At the r2SCAN+D3(BJ)-ATM level, Sc<sub>2</sub>ZnGeO<sub>6</sub> (space group R3) shows an electron effective mass of 0.51 electron masses.

At the PET-OMAD-S (machine-learned potential) level, TiNbGa2 (space group P4/mmm) shows a shear modulus (Hill average) of 58.62 GPa, a Young's modulus (Hill average) of 152.8 GPa, an elastic constant C11 of 156.1 GPa, an elastic constant C12 of 125.3 GPa, an elastic constant C13 of 97.67 GPa and an elastic constant C33 of 216.3 GPa.